Calculated properties

[HSE] tetragonal WRh8 (110) surface (I4/mmm), 11.4 Å slab: work function Φ = 4.8 eV
[r²SCAN] Y4ScS4 (I4/m), (100) surface, 8.4 Å film: work function Φ = 2.3 eV
[BEEF-vdW] LuAgSn, (10-10) slab, ca. 8 Å thick, outermost silver exchanged for gold: work function Φ = 4.8 eV
[GGA-PBEsol] tetragonal YZnSn2 (100) surface (P4/nmm), 8.6 Å slab: work function Φ = 3.9 eV
[GGA-PBEsol] RuCuO4, (010) film, about 9 Å thick ({100} on the underlying tetragonal axes), with S for the outermost O: work function Φ = 5.9 eV
[rev-vdW-DF2] rhombohedral Sc4Pd2Al (0001) surface (R-3m), 22.0 Å slab: work function Φ = 2.9 eV
[MS-PBEl] rhombohedral Nb2CSb (11-20) surface (R-3m), 6.5 Å slab: work function Φ = 3.9 eV
[mBEEF] ordered GaTe0.375Se0.625, As_Se (site 1 of 5) in a sheet, with 20% arsenic (remark: doubtful): work function Φ = 5.6 eV
[HSE] tetragonal CaMnFeGe2 (100) surface (I-4m2), 3.9 Å slab (remark: doubtful): work function Φ = 3.8 eV
[r²SCAN] hexagonal Sc3Pd2In3 (10-10) surface (P-62m), 6.4 Å slab: work function Φ = 3.7 eV
[r²SCAN] CaRuP, (100) slab, ≈12-Å-thick layer, indices in the ordered crystal's lattice basis: work function Φ = 3.0 eV
[GGA-PBEsol] tetragonal Mg5HfAg4 (110) surface (P4/mmm), 6.7 Å slab: work function Φ = 3.9 eV